cubic Zr<sub>4</sub>Co<sub>7</sub>Ge<sub>6</sub> in Im-3m, #229 by optB86b-vdW -> density of states within about 0.4 eV of the Fermi level 0.572 states/eV per atom
tetragonal Mo<sub>5</sub>Si<sub>3</sub> in I4/mcm, #140, substitutional antimony impurity at the silicon site (next to 8 Mo and 2 Si), 1 of 18 replaced by DFT (PBEsol) -> density of states within about 0.4 eV of the Fermi level 0.664 states/eV per atom
1T-VS<sub>2</sub> in P-3m1, #164 by rVV10 -> density of states within about 0.4 eV of the Fermi level 0.618 states/eV per atom, spin polarisation near the Fermi level 11.24 %, largest spin moment on one atom 0.585 μB
monoclinic Zr<sub>5</sub>TaRu<sub>8</sub>AlGa in P2/m, #10 by r2SCAN meta-GGA -> density of states within about 0.4 eV of the Fermi level 0.261 states/eV per atom, energy of mixing from Zr5TaRu8Ga2 and Zr5TaRu8Al2 in the P2/m structure -0.306 meV/atom